Computed values

hexagonal AlPdTi (space group P6_3/mmc), under biaxial strain of +2% in the (0001) plane
functional: DFT (PBEsol)
DOS within ~0.2 eV of EF: 0.656 states/eV per atom
E(ε) − E(0): 10.68 meV/atom
mean in-plane stress (negative in compression): 5.671 GPa

hexagonal BCaPt3 (space group P-6m2)
functional: r2SCAN+SOC
DOS within ~0.2 eV of EF: 0.157 states/eV per atom